compound & symmetry & method & result \\
\hline
tetragonal Ca$_2$MgIr$_3$Si$_4$ & No. 115 & r2SCAN & density of states at the Fermi level with spin-orbit coupling 0.49 per eV per atom; atomization energy per atom with SOC 5.11 eV atom⁻¹ \\
monoclinic SrHfTe$_3$ & No. 12 & r2SCAN+rVV10 shifted to the HSE06 gap & calculated offset of the absorption onset above the band gap 0.63 eV; direct absorption onset at α = 10 μm⁻¹ 2.11 eV; α at 589 nm (direct transitions only) 9.8 per μm; ideal PCE at 0.5 μm absorber thickness (direct transitions only) 14.7 % \\
Cs2UF6 & Immm & r2SCAN+U & shortest U–F bond length 2.21 Å; shortest Cs–F bond length 2.97 Å \\
SrFe2(PO4)2·2H2O & C2/m & r2SCAN+U & Fe 3d orbital occupancy per atom 6.2; normalized first moment of the occupied Fe 3d projected density of states about the VBM -3.17 eV; H 1s orbital occupancy per atom 0.4; normalized first moment of the occupied H 1s projected density of states about the VBM -9.28 eV; P 3p orbital occupancy per atom 1.0; normalized first moment of the occupied P 3p projected density of states about the VBM -6.46 eV \\
rhombohedral HgMnF$_6$ & No. 148 & r2SCAN+U & effective density of states for holes at room temperature 6.9e+20 cm⁻³; separation of the two highest valence bands in the VBM spin channel 0.00 eV; depth of the opposite-spin valence-band top below the VBM 0.08 eV \\
C16H26N2S2 & P-1 & r2SCAN+rVV10 & hole effective mass at 7° from the a axis 3.2 m₀; hole effective mass m$_h$* at 8° from the (001) normal 10 m₀; effective mass of holes at 10° to the b-axis 18 m₀ \\
monoclinic Bi$_2$MgVO$_6$ & No. 14 & r2SCAN+U & Curie point 14 K; magnetic ordering temperature in the mean-field approximation 18 K; asymptotic Curie temperature 18 K; magnon energy bandwidth 16 meV; spin-wave exchange stiffness D 43 meV Å²; exchange constant A 0.14 pJ/m \\
rhombohedral YMgPd$_4$Al$_2$ & No. 166 & r2SCAN & ε″ (interband, 3 eV) 6.0; ε″ (interband, 5 eV) 5.3 \\